First-principles data

According to r2SCAN+rVV10, the band of the antisymmetric C-H stretch of CH2 bonded to C and N (the lower in wavenumber of 2 such; one mode per cell) at the reacting site before the step (O)2Hf(NEtMe)2* + H2O → (O)2Hf(NEtMe)(OH)* + HNEtMe (earlier: Hf(NEtMe)4 binds at O-H and loses NEtMe as HNEtMe, then the grafted group loses NEtMe as HNEtMe to another O-H) on amorphous SiO₂ with 4.1 OH/nm² (1.5 nm² per periodic cell) (remark: one small patch, and a learned potential made the glass) has an average length of the stretching bonds of 1.103 Å and a Cartesian spring constant between the bonded atoms along the internuclear axis of 26.8 eV/Å².